When AlInO₃ (No. 161) is calculated with PBE, the elastic tensor component C33 is 239.5 GPa, the elastic tensor component C44 is 84.01 GPa, the Hill-averaged Poisson ratio is 0.263, the longitudinal wave velocity of the polycrystalline aggregate is 7.005 km s⁻¹, the transverse acoustic velocity vT in polycrystalline form is 3.974 km s⁻¹ and the Debye temperature from elastic constants is 599.9 K. When defect chalcopyrite cadmium gallium sulfide is calculated with PBEsol, the elastic tensor component C33 is 58.15 GPa, the elastic tensor component C44 is 33.83 GPa, the Hill-averaged Poisson ratio is 0.265, the longitudinal wave velocity of the polycrystalline aggregate is 4.178 km s⁻¹, the transverse acoustic velocity vT in polycrystalline form is 2.361 km s⁻¹ and the Debye temperature from elastic constants is 278.3 K. In the lab, CdGa2S4 (phase not stated) shows a Debye temperature of 373 K (80 K, calorimetric, effective value from heat capacity at the stated temperature). When Co₂Mo (No. 194) is calculated with PBEsol, the elastic tensor component C33 is 528.1 GPa, the elastic tensor component C44 is 105.3 GPa, the Hill-averaged Poisson ratio is 0.301, the longitudinal wave velocity of the polycrystalline aggregate is 6.849 km s⁻¹, the transverse acoustic velocity vT in polycrystalline form is 3.655 km s⁻¹ and the Debye temperature from elastic constants is 538.0 K. When AlNb₃C₂ (No. 194) is calculated with PBEsol, the elastic tensor component C33 is 351.8 GPa, the elastic tensor component C44 is 162.2 GPa, the Hill-averaged Poisson ratio is 0.221, the longitudinal wave velocity of the polycrystalline aggregate is 7.690 km s⁻¹, the transverse acoustic velocity vT in polycrystalline form is 4.601 km s⁻¹ and the Debye temperature from elastic constants is 641.3 K. When SnZr₂GeO₈ (No. 121) is calculated with r²SCAN, the elastic tensor component C33 is 323.8 GPa and the elastic tensor component C44 is 44.83 GPa. We ran PBEsol on BaSnTe2 (R-3m) and found that its elastic tensor component C33 is 58.26 GPa and its elastic tensor component C44 is 34.68 GPa. We ran PBE on Nb₂TiN₃ (No. 139) and found that its elastic tensor component C33 is 635.9 GPa, its elastic tensor component C44 is 106.1 GPa, its Hill-averaged Poisson ratio is 0.277, its longitudinal wave velocity of the polycrystalline aggregate is 8.322 km s⁻¹, its transverse acoustic velocity vT in polycrystalline form is 4.623 km s⁻¹ and its Debye temperature from elastic constants is 701.9 K. When AlGaAsSb (No. 156) is calculated with LDA, the elastic tensor component C33 is 135.3 GPa and the elastic tensor component C44 is 28.11 GPa. We ran PBEsol on AlZnScO₄ (No. 160) and found that its elastic tensor component C33 is 301.7 GPa and its elastic tensor component C44 is 62.81 GPa. We ran PBE on Sn₄Cu₂AuNi (No. 156) and found that its elastic tensor component C33 is 151.5 GPa, its elastic tensor component C44 is 55.20 GPa, its Hill-averaged Poisson ratio is 0.328, its longitudinal wave velocity of the polycrystalline aggregate is 3.875 km s⁻¹, its transverse acoustic velocity vT in polycrystalline form is 1.959 km s⁻¹ and its Debye temperature from elastic constants is 241.8 K. We ran RPBE on YScN₂ (No. 123) and found that its elastic tensor component C33 is 327.9 GPa and its elastic tensor component C44 is 137.9 GPa. We ran PBEsol on CrP2 (P6/mmm) (remark: not the ground state) and found that its elastic tensor component C33 is 117.0 GPa, its elastic tensor component C44 is -72.50 GPa, its maximum site-projected spin moment is 1.997 μ_B, its direction-averaged Drude plasma frequency is 7.803 eV, its basal-plane Drude plasma energy ħω_p is 7.518 eV and its ħω_p,c is 8.343 eV.